Computed values

crystal  case  method  remark  harm. freq. [1/cm]
AlN(10-10) fully covered with Al–OH and N–H groups (one adsorbate per top-layer Al or N)  gain peak (mostly the C-H stretch of CH3 bonded to N; the higher in wavenumber of 2 such) in the infrared difference spectrum (after less before, reacting groups only, field normal to the surface, 20 cm-1 line width) of the step O-H* + Hf(NMe2)4 → O-Hf(NMe2)3* + HNMe2, computational cell 0.9 nm² in area  r²SCAN+rVV10  noisy force constants; the product may have lower forms  3067